Calculated properties

Task: estimate the r2SCAN meta-GGA result for orthorhombic CeB (space group #63).
Answer: K0 45 GPa

Task: estimate the r2SCAN meta-GGA result for the cubic Ra7Ba25O32 (310) surface (space group #221).
Answer: surface energy 0.51 J m-2

Q: What does r²SCAN+rVV10 give for AlGe2AsO8 (space group C2/c)?
A: The E_f is -2.04 eV atom⁻¹.

When TiO2 (orthorhombic) is measured, the formation enthalpy is -912 kJ/mol (293 K).
Task: estimate the HSE06 hybrid DFT result for TiO2 (space group C2/m).
Answer: E_f -3.18 eV atom⁻¹

Task: estimate the r2SCAN meta-GGA result for orthorhombic Y12Si24N43 (space group #35).
Answer: average volume per atom 11.9 Å³/atom

Task: estimate the r²SCANh result for orthorhombic Zn3MoN4 (space group #31).
Answer: calculated electronic band gap 3.21 eV

Task: estimate the r²SCAN+rVV10 result for the (110) surface of Si2Te2SeS (space group C2).
Answer: surface energy 0.49 J m-2

Q: What does r²SCAN+rVV10 give for tetragonal BaRu2Sb2 (space group #129)?
A: The E_f is -0.41 eV atom⁻¹.